Calculations on Fe₂MnMo₃W₃Nb₃ [Imm2] with SevenNet-0 (machine-learned potential) yield an E_form of -0.03 eV per atom.
Calculations on AcOH [R-3m] with DFT-r2SCAN yield an E_form of -2.36 eV per atom.
Calculations on Hg3MgZn3Se7 [P1] with DFT-HSE06 yield an E_form of -0.70 eV per atom.
With r2SCAN+SOC, we obtain for ordered Cd₀.₈Zn₀.₂S₀.₆Se₀.₄ [R3m] an E_form of -0.81 eV per atom.
Calculations on AlIn₂Sb₃ [P3m1] with DFT (LDA) yield an E_form of -0.12 eV per atom.
Calculations on AgCo₃Mo₂ [P6̄m2] with r2SCAN-L (remark: doubtful: it includes the strain energy of another functional's geometry) yield an E_form of 0.31 eV per atom.
With rev-vdW-DF2, we obtain for SnPbSeTe [R3̄m] an E_form of -0.44 eV per atom.
With r2SCAN+rVV10, we obtain for ordered Hf₀.₅Zr₀.₅SeTe [P3̄m1] (remark: doubtful: it includes the strain energy of another functional's geometry) an E_form of -1.27 eV per atom.
Calculations on AgAu₆ [P4/mmm] with SevenNet-l3i5 (machine-learned potential) yield an E_form of 0.04 eV per atom.
With MACE-MPA-0 (machine-learned potential), we obtain for Sc₂Sr₃O₅Se [P4/mmm] an E_form of -3.08 eV per atom.
With TM, we obtain for Tl₂Pt₃Sr [P6/mmm] an E_form of -0.33 eV per atom.
With SevenNet-0 (machine-learned potential), we obtain for ordered Sc₀.₂₅In₀.₅Al₀.₂₅N [Pmm2] an E_form of -0.57 eV per atom.
With DFT-PBEsol, we obtain for ScBaSb [P4/nmm] an E_form of -0.82 eV per atom.
With DFT-PBEsol, we obtain for Y3Cd2Ag [P4/mmm] an E_form of -0.36 eV per atom.
Calculations on NbAgRb₂O₄ [I4̄] with SCAN+rVV10 yield an E_form of -2.08 eV per atom.
With DFT-HSE06, we obtain for Nb₂ReS₂Se₄ [P3m1] (remark: doubtful: it includes the strain energy of another functional's geometry) an E_form of -0.68 eV per atom.
With r2SCAN+rVV10+SOC, we obtain for ZnRhSr₂ [R3m] an E_form of -0.34 eV per atom.
With DFT-PBEsol, we obtain for ordered In₀.₆Al₀.₄As₀.₄P₀.₆ [Imm2] an E_form of -0.31 eV per atom.
With DFT (LDA), we obtain for InCuSiTe₃Se [P1] an E_form of -0.20 eV per atom.
With DFT-r2SCAN, we obtain for Y₄O [Pm3̄m] an E_form of -1.15 eV per atom.
With DFT-PBEsol, we obtain for Al₂Ga₂B₃P₇ [I4̄m2] an E_form of -0.25 eV per atom.
With r2SCAN-L, we obtain for TaNiCuZn [F-43m] an E_form of -0.10 eV per atom.
Calculations on Ni₂TiSi₂ [P4/mbm] with DFT (LDA) (remark: doubtful: it includes the strain energy of another functional's geometry) yield an E_form of -0.61 eV per atom.
With SevenNet-0 (machine-learned potential), we obtain for Zr₃Hf₂N₄ [P3̄m1] an E_form of -1.59 eV per atom.
With DFT-HSE06, we obtain for ordered Rb₀.₈Li₀.₂H [R3̄m] an E_form of -0.12 eV per atom.
With vdW-DF3-opt1, we obtain for Sn₄Ge₃Pb₃ [R3m] (remark: doubtful: it includes the strain energy of another functional's geometry) an E_form of 0.17 eV per atom.
With DFT-HSE06, we obtain for ordered YCuGe₀.₅Sn₀.₅ [P3m1] an E_form of -0.74 eV per atom.
Calculations on CoHfGe₂ [P4/nmm] with DFT-HSE06 yield an E_form of -0.39 eV per atom.
Calculations on La5SbP4 [Immm] with DFT-HSE06 yield an E_form of -1.71 eV per atom.
Calculations on Ru₃W [Pm3̄m] with WC (remark: doubtful: it includes the strain energy of another functional's geometry) yield an E_form of -0.02 eV per atom.
With DFT-HSE06, we obtain for Ta2NbRe [Fm-3m] (remark: doubtful: it includes the strain energy of another functional's geometry) an E_form of -0.32 eV per atom.
With BEEF-vdW, we obtain for ordered Sn₀.₄Ge₀.₆S₀.₄Te₀.₆ [Cm] (remark: doubtful: it relaxed to a cell whose proportions differ from the given one's by over 8%) an E_form of -0.23 eV per atom.